wurtzite GaN (P63mc), Li on Ga's site next to S on N's site, net spin 2 μB at charge +1 and 1 μB at charge 0
functional: DFT-r2SCAN
remark: one charge would lose its carrier to a band; such values missed their lab check
effective phonon energy (charge +1, along the +1/0 configuration coordinate): 25 meV
relaxation energy (charge 0, from the geometry of charge +1): 0.36 eV
Huang Rhys factor (charge 0, from the geometry of charge +1): 7.6
effective phonon energy (charge 0, along the +1/0 configuration coordinate): 37 meV
emission width at 0 K (electron capture at charge +1): 0.31 eV

β-gallium(III) oxide, Br-on-O substitution (Br_{O}), at the O site with 3 Ga neighbors (average distance 1.91 Å), spin moment 0 μB in the +3 charge state and 1 μB in the +2 charge state
functional: DFT-HSE06
remark: one charge is never the lowest (negative U); such values missed their lab check
effective phonon energy (charge +3, along the +3/+2 configuration coordinate): 42 meV
relaxation energy (charge +2, from the geometry of charge +3): 2.65 eV
Huang Rhys factor (charge +2, from the geometry of charge +3): 110
effective phonon energy (charge +2, along the +3/+2 configuration coordinate): 23 meV
emission width at 0 K (electron capture at charge +3): 0.67 eV

monoclinic ZrO2 (P21/c), Mn on Zr's site, net spin 4 μB at charge +1 and 3 μB at charge 0
functional: DFT-r2SCAN
remark: the spin is unsure; such values missed their lab check
effective phonon energy (charge +1, along the +1/0 configuration coordinate): 25 meV
relaxation energy (charge 0, from the geometry of charge +1): 0.82 eV
Huang Rhys factor (charge 0, from the geometry of charge +1): 18
effective phonon energy (charge 0, along the +1/0 configuration coordinate): 36 meV
emission width at 0 K (electron capture at charge +1): 0.53 eV

β-silicon nitride (P63/m), B–C complex (B_{Si}–C_{N}), at the N site with 3 Si neighbors (average distance 1.73 Å), spin moment 1 μB in the +1 charge state and 0 μB in the 0 charge state
functional: DFT-HSE06
remark: such values missed their lab check
effective phonon energy (charge +1, along the +1/0 configuration coordinate): 50 meV
relaxation energy (charge 0, from the geometry of charge +1): 1.58 eV
Huang Rhys factor (charge 0, from the geometry of charge +1): 21
effective phonon energy (charge 0, along the +1/0 configuration coordinate): 71 meV
emission width at 0 K (electron capture at charge +1): 0.49 eV